Calculated properties

- VTe₄ (P4/mcc), (101) face, terminated by Te over Te and V: r2SCAN+rVV10 specific surface energy 0.37 J m-2
- ZnCoSr₂N (P4/mmm), (001) face, terminated by a half-occupied layer of CoZn over Sr₂N: DFT (r2SCAN) specific surface energy 1.03 J m-2
- RuTa₂ (I4/mmm), (101) face, terminated by a half-occupied layer of Ru over Ta: DFT (r2SCAN) specific surface energy 3.00 J m-2
- Ir₂Fe (Cmcm), (001) face, terminated by Ir2Fe over Ir2Fe: DFT (r2SCAN) specific surface energy 2.12 J m-2
- trigonal elemental selenium, (10-10) face, terminated by Se over Se and Se: r2SCAN+rVV10 specific surface energy 0.19 J m-2; vs expt.: Se (P3121): mean surface energy = 0.291 J/m² (sessile drop)
- GaP (gallium monophosphide), (110) face, terminated by GaP over GaP: DFT (r2SCAN) specific surface energy 0.92 J m-2; vs expt.: surface energy = 1.9 J/m² (zinc-blende, (110) face)
- Rh₂HoSi₂ (I4/mmm), (103) face, terminated by Rh over Si: DFT (r2SCAN) specific surface energy 1.76 J m-2
- AlMnSm₃S₇ (P6₃), (11-20) face, terminated by a half-occupied layer of S over S (out of SmS₂), Sm, SmS (out of SmS₂), a half-occupied layer of S and Sm: DFT (r2SCAN) specific surface energy 0.85 J m-2